Simulation summary

cubic Ge (No. 227), decohesion at a (111) layer of tin atoms substituting for germanium, Γ_Sn = 1.79 nm⁻² (1 per 4 primitive 2D cells), cell charge q = 0, cleaved between atomic planes spaced by 2.46 Å
functional: r²SCAN
remark: on a k-mesh that may miss the band edges
computed energy gap E_g with the separation across the cleavage plane rigidly increased by 2.2 Å: 0.00 eV